We ran CHGNet 0.3.0 (machine-learned potential) on CoPd (R3̄m) and found that its volume per atom is 13.5 A^3/atom.
We ran PW91 on Tl4Br3Cl (Pm-3m) and found that its volume per atom is 36.6 A^3/atom.